Crystal & Symmetry & System & Theory & Remark & Magnetic-ion contribution to the states at the poorer edge of that gap [%] \\
\hline
MnNbBr6 & P312 & double counting: following, kelvin: 600 & PBEsol+DMFT at 600 K & - & 0.0 \\
hexagonal MgMnVTe₃ (magnesium manganese vanadium telluride) & P6̄c2 & double counting: following, kelvin: 600 & PBEsol+DMFT at 600 K & - & 27 \\
rhombohedral FeVO₃ (iron vanadium oxide) & R32 & double counting: following, kelvin: 600 & PBEsol+DMFT at 600 K & - & 0.0 \\
orthorhombic Ca₂CoVO₅ (calcium cobalt vanadium oxide) & Ima2 & double counting: following, kelvin: 600 & PBEsol+DMFT at 600 K & - & 82 \\
CdCl2-type NiCl₂ & - & double counting: following, kelvin: 600 & PBEsol+DMFT at 600 K & - & 38 \\
monoclinic Ca₂FeO₃Cl₂ & C2/m & double counting: following, kelvin: 600 & PBEsol+DMFT at 600 K & - & 37 \\
tetragonal Ac₂NiAlO₆ (actinium nickel aluminum oxide) & I4/mmm & double counting: following, kelvin: 600 & PBEsol+DMFT at 600 K & - & 0.0 \\
triclinic Na₂NiScO₄ (sodium nickel scandium oxide) & P1̄ & double counting: following, kelvin: 600 & PBEsol+DMFT at 600 K & - & 43 \\
hexagonal RbVCl₃ (rubidium vanadium chloride) & P6₃/mmc & - & PBEsol+DMFT at 600 K & - & 87 \\
monoclinic SrPbMnO₄ (strontium lead manganese oxide) & C2/m & double counting: following, kelvin: 600 & PBEsol+DMFT at 600 K & - & 32 \\
monoclinic Li₂FeO₃ (lithium iron oxide) & C2/m & double counting: following, kelvin: 600 & PBEsol+DMFT at 600 K & - & 45 \\
tetragonal CoGa₂S₄ (cobalt gallium sulfide) & I4̄ & - & PBEsol+DMFT at 600 K & - & 63 \\
KAgFeTe2 & I-4m2 & double counting: following, kelvin: 600 & PBEsol+DMFT at 600 K & - & 0.0 \\
CoCr₂O₄ spinel & - & - & PBEsol+DMFT at 600 K & - & 38 \\
monoclinic NaNiO₂ (sodium nickel oxide) & P2₁/c & double counting: following, kelvin: 600 & PBEsol+DMFT at 600 K & - & 0.0 \\
CdMnGa4S8 & P-4 & double counting: following, kelvin: 600 & PBEsol+DMFT at 600 K & - & 5 \\
monoclinic KDy₂NiO₅ (potassium dysprosium nickel oxide) & C2/m & - & PBEsol+DMFT at 600 K & 4f levels left out & 4 \\
ilmenite-type ZnMnO₃ & - & double counting: following, kelvin: 600 & PBEsol+DMFT at 600 K & - & 52 \\
orthorhombic Ba₂CoInO₅ (barium cobalt indium oxide) & Imma & double counting: following, kelvin: 600 & PBEsol+DMFT at 600 K & - & 81 \\
monoclinic Li₄CoSnO₆ (lithium cobalt tin oxide) & C2 & double counting: following, kelvin: 600 & PBEsol+DMFT at 600 K & - & 75 \\
orthorhombic K₂CrS₂ (potassium chromium sulfide) & Ibam & double counting: following, kelvin: 600 & PBEsol+DMFT at 600 K & - & 0.0 \\
Cs2MnBrCl4 & P4/mmm & double counting: following, kelvin: 600 & PBEsol+DMFT at 600 K & - & 37 \\
orthorhombic CaFe₃O₅ (calcium iron oxide) & Cmcm & - & PBEsol+DMFT at 600 K & - & 39 \\
orthorhombic Na₂FeSe₂ (sodium iron selenide) & Ibam & double counting: following, kelvin: 600 & PBEsol+DMFT at 600 K & - & 74 \\
tetragonal Sr₂MnO₃Cl & P4/nmm & double counting: following, kelvin: 600 & PBEsol+DMFT at 600 K & - & 56 \\
orthorhombic Ba₂MnAs₂ (barium manganese arsenide) & Ibam & double counting: following, kelvin: 600 & PBEsol+DMFT at 600 K & - & 1 \\
orthorhombic Li₂FeSe₂ (lithium iron selenide) & Ibam & double counting: following, kelvin: 600 & PBEsol+DMFT at 600 K & - & 75 \\
Nd2NiGaO6 & P-1 & double counting: following, kelvin: 600 & PBEsol+DMFT at 600 K & 4f levels left out & 0.0 \\
monoclinic KNaNi₂O₄ (potassium sodium nickel oxide) & C2/m & double counting: following, kelvin: 600 & PBEsol+DMFT at 600 K & - & 49 \\
orthorhombic Na₂CoS₂ (sodium cobalt sulfide) & Ibam & double counting: following, kelvin: 600 & PBEsol+DMFT at 600 K & - & 59 \\
monoclinic MnRuBr₆ (manganese ruthenium bromide) & C2 & double counting: following, kelvin: 600 & PBEsol+DMFT at 600 K & - & 72 \\
HgNi3SbO8 & R-3m & double counting: following, kelvin: 600 & PBEsol+DMFT at 600 K & - & 0.0 \\